Computed values

compound; symmetry; case; functional; remark; midgap formation energy [eV]
tristrontium tungstate; R-3; O-site Cl, site 18f at 0.03 0.18 0.41, in the growth that favours it most; r2SCAN with HSE06 band edges; further charges may be stable; 0.14
La₄N₂Se₃; C2/c; N-on-Se antisite, site 4e at 0 0.4 0.25, in the growth that favours it most; r2SCAN+rVV10 with HSE06 band edges; -; 1.71